Computed values

| crystal | system | functional | remark | result |
|---|---|---|---|---|
| gaseous MoOClI | name: chloroiodooxomolybdenum | ωB97M-V//ωB97X-D3(BJ) | - | Mo-centred 4d character of the orbital holding the additional electron in the structurally relaxed anion 77 %; Mo-centred 5s character of the orbital holding the additional electron in the structurally relaxed anion 18 %; rms radius of the added electron's orbital at the anion equilibrium geometry 1.5 Å |
| gaseous MoMeF | name: fluoro(methyl)molybdenum | ωB97M-V//ωB97X-D3(BJ) | a ground state's spin is unsure | Mo-centred 4d character of the orbital holding the additional electron in the structurally relaxed anion 73 %; Mo-centred 5s character of the orbital holding the additional electron in the structurally relaxed anion 17 %; F-centred 2p character of the orbital holding the additional electron in the structurally relaxed anion 5 %; rms radius of the added electron's orbital at the anion equilibrium geometry 1.5 Å |
| gaseous MoI4 | name: molybdenum tetraiodide | ωB97M-V//ωB97X-D3(BJ) | - | Mo-centred 4d character of the orbital holding the additional electron in the structurally relaxed anion 57 %; I-centred 5p character of the orbital holding the additional electron in the structurally relaxed anion 39 %; rms radius of the added electron's orbital at the anion equilibrium geometry 2.1 Å |
| gaseous MoCl3Br2 | name: dibromotrichloromolybdenum | ωB97M-V//ωB97X-D3(BJ) | - | Mo-centred 4d character of the orbital holding the additional electron in the structurally relaxed anion 62 %; Br-centred 4p character of the orbital holding the additional electron in the structurally relaxed anion 24 %; Cl-centred 3p character of the orbital holding the additional electron in the structurally relaxed anion 12 %; rms radius of the added electron's orbital at the anion equilibrium geometry 1.8 Å |
| gaseous MoF4Cl2 | name: dichlorotetrafluoromolybdenum | ωB97M-V//ωB97X-D3(BJ) | - | Mo-centred 4d character of the orbital holding the additional electron in the structurally relaxed anion 60 %; Cl-centred 3p character of the orbital holding the additional electron in the structurally relaxed anion 19 %; F-centred 2p character of the orbital holding the additional electron in the structurally relaxed anion 16 %; added-electron orbital character not attributable to occupied free-atom shells (geometry-optimized anion) 5 %; rms radius of the added electron's orbital at the anion equilibrium geometry 1.6 Å |
| gaseous Mo(C6H6)(CO) | name: (benzene)(carbonyl)molybdenum | ωB97M-V//ωB97X-D3(BJ) | - | Mo-centred 4d character of the orbital holding the additional electron in the structurally relaxed anion 43 %; C-centred 2p character of the orbital holding the additional electron in the structurally relaxed anion 39 %; O-centred 2p character of the orbital holding the additional electron in the structurally relaxed anion 12 %; added-electron orbital character not attributable to occupied free-atom shells (geometry-optimized anion) 6 %; rms radius of the added electron's orbital at the anion equilibrium geometry 2.0 Å |
| gaseous MoF5 | name: molybdenum pentafluoride | ωB97M-V//ωB97X-D3(BJ) | - | Mo-centred 4d character of the orbital holding the additional electron in the structurally relaxed anion 67 %; F-centred 2p character of the orbital holding the additional electron in the structurally relaxed anion 26 %; added-electron orbital character not attributable to occupied free-atom shells (geometry-optimized anion) 6 %; rms radius of the added electron's orbital at the anion equilibrium geometry 1.3 Å |
| gaseous MoCl5(AsH3) | name: (arsine)pentachloromolybdenum | ωB97M-V//ωB97X-D3(BJ) | - | Mo-centred 4d character of the orbital holding the additional electron in the structurally relaxed anion 66 %; Cl-centred 3p character of the orbital holding the additional electron in the structurally relaxed anion 31 %; rms radius of the added electron's orbital at the anion equilibrium geometry 1.7 Å |